Computed values

compound  space group  case  functional  remark  ballistic conductance per width [G₀/nm]  ballistic conductance per cross-sectional area [×10¹⁵ S/m²]  ratio to the bulk's ballistic conductance per area  ratio to the bulk's conductivity (at the same constant relaxation time)  share of the ballistic conductance in the majority spin channel [%]
molybdenum  Im-3m  unsupported 0.16-nm-thick nanosheet with (100) faces, made, 1-atomic-layer slab, [001] transport direction, 300 K  RPBE on rescaled r2SCAN geometries  not checked against measurements; the relaxation wasn't fully converged  3.28  1.60  1.28  0.777  70